Computed values

Task: estimate the DFT (PBEsol) result for cubic CeFe₄La (space group No. 216) (remark: doubtful).
Answer: magnetic moment 0.92 μB per atom

Q: What does DFT (PBEsol) give for orthorhombic CoFeNiPd (space group No. 47) (-3% [100] uniaxial strain)?
A: The density of states within about 0.2 eV of the Fermi energy is 0.697 states/eV per atom, the spin polarization P close to the Fermi level is -58.33 %, the maximum spin magnetic moment on a single atom is 2.831 μB, the E_strained − E_unstrained is 4.287 meV/atom and the longitudinal stress in uniaxial tension (+) or compression (−) is -3.933 GPa.